First-principles data

r²SCAN gives glassy Se0.4As0.23Si0.19Ge0.18 (remark: a learned potential made the glass) a static relative permittivity ε_r of 11.4.
r²SCAN predicts that amorphous Ta55Zr22Al15Si8 oxide (remark: a learned potential made the glass) has a static relative permittivity ε_r of 15.8.
r²SCAN predicts that amorphous Ti40Hf35Al25 oxide (remark: a learned potential made the glass) has a static relative permittivity ε_r of 18.1.
r²SCAN predicts that amorphous Si80Ba20 oxide (remark: a learned potential made the glass) has a static relative permittivity ε_r of 6.14.
r²SCAN predicts that glassy Al0.8Ba0.1Ti0.1O1.5 (remark: a learned potential made the glass) has a static relative permittivity ε_r of 10.7.
r²SCAN gives glassy In0.55Sn0.27Ga0.1Zn0.08O1.59 (remark: a learned potential made the glass) a static relative permittivity ε_r of 14.5.
r²SCAN gives glassy Si0.83Al0.17O1.92 (remark: a learned potential made the glass) a static relative permittivity ε_r of 4.25.
r²SCAN gives amorphous Si62Ge17Zr12Ti9 oxide (remark: a learned potential made the glass) a static relative permittivity ε_r of 5.35.
r²SCAN predicts that glassy Zn0.62Ga0.26In0.06Si0.06O1.22 (remark: a learned potential made the glass) has a static relative permittivity ε_r of 12.3.
r²SCAN predicts that glassy Ti0.49La0.25Zr0.14Nb0.12O1.94 (remark: a learned potential made the glass) has a static relative permittivity ε_r of 25.3.
r²SCAN predicts that amorphous As36Ge31Se33 (remark: a learned potential made the glass) has a static relative permittivity ε_r of 15.2.
r²SCAN predicts that amorphous Hf59Nb20Si11Al10 oxide (remark: a learned potential made the glass) has a static relative permittivity ε_r of 16.7.
r²SCAN predicts that glassy Hf0.6La0.4O1.8 (remark: a learned potential made the glass) has a static relative permittivity ε_r of 21.2.
r²SCAN predicts that glassy silicon strontium zirconium aluminum oxynitride (Sr/(Si+Sr+Zr+Al) = 0.27, Zr/(Si+Sr+Zr+Al) = 0.2, Al/(Si+Sr+Zr+Al) = 0.07, N/(N+O) = 0.41) (remark: a learned potential made the glass) has a static relative permittivity ε_r of 12.7.
r²SCAN predicts that glassy Si0.64Sr0.29Al0.07O1.68 (remark: a learned potential made the glass) has a static relative permittivity ε_r of 6.81.
r²SCAN gives amorphous Ti63Nb37 oxide (remark: a learned potential made the glass) a static relative permittivity ε_r of 30.6.